Computed values

Calculations on the reaction CCTBA → Co2(CO)5(C6H10)* + CO* (CCTBA = dicobalt hexacarbonyl tert-butylacetylene) at a full inhibitor layer of butanethiol (bound by BuSH → C4H9S* + ½ H2; 5.6 per nm²), less one molecule per cell, on bare TiN(100) (1.78 nm² cell, gas at 10 Pa) with transition-state theory on rev-vdW-DF2//r2SCAN+rVV10 (remark: not checked against measurements; from a constrained structure, not a true saddle; its electronic state is in doubt; the reference layer relaxed to a lower form; with estimated vibrations) yield a log10 of the first-order rate constant for reaction of the adsorbed species, in s⁻¹, at 250 °C of -37.3.
Calculations on the reaction HfCl4 → HfCl3* + Cl* at a full inhibitor layer of methanethiol (bound by MeSH + OH* → CH3S* + H2O; 3.3 per nm²) on amorphous HfO2 with 6.7 OH per nm² (1.19 nm² cell, gas at 10 Pa) with transition-state theory on HSE06-D3(BJ)//r2SCAN+rVV10 (remark: not checked against measurements; from a constrained structure, not a true saddle; one patch of a glass that a learned potential made; the constraint may raise the top; with estimated vibrations) yield a log10 of the first-order rate constant for reaction of the adsorbed species, in s⁻¹, at 250 °C of 4.0.